crystal; case; functional; remark; result
CH₃NC(C)O* → CH₃NCO* + C* on Ru(10-11); -; harmonic transition-state theory on optB88-vdW//rev-vdW-DF2; the same calculation in rev-vdW-DF2 missed its lab check on barriers; "log10 of the forward rate constant in s⁻¹ at 200 °C 6.3; log10 of the forward rate constant in s⁻¹ at 300 °C 7.5; log10 of the forward rate constant in s⁻¹ at 400 °C 8.4; common logarithm of the rate constant of the back reaction in s⁻¹ per site, at 300 °C and unit coverages 1.3"
non-crystalline InGaZnO₄ formed by cooling at 270 kelvin per picosecond; O atom (bonded to 1 In, 1 Ga and 2 Zn at 1.87 to 2.16 Å), defect-free, quenched sample 1; r²SCAN with semicore states; "such values missed their lab check; a learned potential made the glass; the sign means little, as η is near 1"; C_Q (e²qQ/h) of ¹⁷O 3.31 MHz
monoclinic (P21/c) HfO2 with In on 6.25% of the cation sites and compensating vacancies on 1.56% of the O sites; clamped to the polar phase's (111) plane at -2% biaxial strain, in its own lowest orientation, one quasi-random Hf30In2O63 cell; r²SCAN+rVV10; the monoclinic phase is strongly distorted; "mean atomic charge of In from Bader analysis 2.00 e; mean atomic charge of Hf from Bader analysis 2.72 e; mean atomic charge of O from Bader analysis -1.36 e"
β-trisilicon tetranitride; As_N center, on the N site with 3 Si neighbours at a mean 1.74 Å, net spin 1 μB at charge -1 and 0 μB at charge -2, in a metastable form at charge -2; HSE06; one charge is never the lowest (negative U); "charge-state transition level (-/2-) referenced to the VBM 5.07 eV; charge-state transition level (-/2-) under the CBM 0.70 eV"